At the DFT-LDA level, Hf2VSe2S4 (space group C2/m) (remark: doubtful: it includes the strain energy of another functional's geometry) shows an E_mix (ref. VHf2Se6 and VHf2S6, both P-31m) of 1.961 meV atom⁻¹.